formula & symmetry & system & theory & remark & work function Φ [eV] \\
\hline
(1 0 0)-oriented Na2Fe2OSe2 surface & I4/mmm & thickness t = 6.0 Å & r2SCAN meta-GGA & - & 3.48 \\
(1 0 1)-oriented Hf4SiP surface & P4/mcc & thickness t = 8.1 Å & MVS & - & 3.32 \\
(11-20)-oriented Cr3N surface & P6_322 & thickness t = 6.9 Å & HSE12s & - & 3.73 \\
AuCu3 & Pmmm & (110) surface, 6.4 Å film & r2SCAN meta-GGA & - & 4.96 \\
(0 1 0)-oriented Zr2TiN2 surface & C2/m & thickness t = 9.2 Å & HSE06 hybrid DFT & - & 3.35 \\
Ti3Ir2Pt & - & slab model of the (101) surface, ~11 Å thick ({301} of the parent tetragonal lattice), outermost Ir replaced by Co & vdW-DF2 & - & 4.56 \\
(0 0 1)-oriented AgZn4 surface & C2/m & thickness t = 16.5 Å & HSE06 hybrid DFT & - & 4.04 \\
BaAu3Si & I4mm & (100) surface, 9.3 Å film & HSE06 hybrid DFT & - & 3.52 \\
(0 1 0)-oriented Y6C2NTe3 surface & C2/m & thickness t = 11.3 Å & r²SCAN+SOC & - & 3.14 \\
LaNi2SbN & Cmcm & (100) surface, 7.5 Å film & MGGAC & - & 4.06 \\
(0 1 0)-oriented Sc5Bi surface & Cmmm & thickness t = 7.0 Å & HSE06 hybrid DFT & - & 3.77 \\
PtSSe & - & Br substituting for Se in a sheet, 1 in 12 & r2SCAN meta-GGA & doubtful & 5.07 \\
MgVGe & P4/nmm & (100) surface, 7.6 Å film & r2SCAN meta-GGA & - & 4.34 \\
Nb6MoRu & I4/mmm & (100) surface, 9.1 Å film & HSE06 hybrid DFT & - & 4.41 \\
Mn3Co4Ga & I4/mmm & (100) surface, 4.0 Å film & r²SCAN+rVV10 & - & 4.25 \\
(11-20)-oriented Zr4ZnInC2 surface & P-6m2 & thickness t = 5.0 Å & DFT (PBEsol) & - & 3.42 \\
(0001)-oriented Fe7Ni2 surface & P-3m1 & thickness t = 14.6 Å & DFT (PBEsol) & - & 4.08 \\
(1 0 0)-oriented YRu2Ge2 surface & I4/mmm & thickness t = 6.3 Å & HSE06 hybrid DFT & - & 4.37 \\
Ba2TaAs3 & - & slab model of the (100) surface, ca. 13 Å thick, in the ordered crystal's own setting, outermost As sites occupied by Bi & DFT (PBEsol) & - & 2.69 \\
(10-10)-oriented Co5Ni surface & P-62m & thickness t = 3.7 Å & DFT (PBEsol) & - & 4.51 \\
(0 1 0)-oriented Ir3Zn2Ga surface & Cmmm & thickness t = 12.7 Å & DFT (PBEsol) & - & 5.14 \\
Nb2WMo2S10 & Cm & isolated sheet, 1-layer-thick film & r²SCAN+D3(BJ) & - & 6.04 \\
(11-20)-oriented Mg4PtSi2 surface & R-3m & thickness t = 11.0 Å & r²SCAN+SOC & - & 3.97 \\
(0 1 0)-oriented La2GaAl5 surface & Amm2 & thickness t = 13.2 Å & DFT (PBEsol) & - & 3.54 \\
(1 1 0)-oriented CaY8 surface & I4/mmm & thickness t = 7.5 Å & BEEF-vdW & - & 3.01 \\
(1 0 0)-oriented TiPd7 surface & I4/mmm & thickness t = 5.8 Å & DFT (PBEsol) & - & 4.88 \\
(1 1 0)-oriented FeCo3Ga2 surface & P4/mmm & thickness t = 4.0 Å & HSE06 hybrid DFT & doubtful & 4.68 \\
ScV2 & I4/mmm & (110) surface, 9.0 Å film & r2SCAN meta-GGA & - & 4.00 \\
(1 1 1)-oriented Y3Al surface & Pm-3m & thickness t = 8.2 Å & SCAN+rVV10 & - & 3.60 \\
(10-10)-oriented Ni6Ge2Si surface & P-62m & thickness t = 5.6 Å & DFT (PBEsol) & - & 4.91 \\
Zr2NbIn & - & slab model of the (110) surface, slab thickness of about 12 Å & DFT (PBEsol) & - & 4.28 \\
Mg3Ag2Ga9 & C2/m & (010) surface, 9.6 Å film & HSE06 hybrid DFT & - & 4.33 \\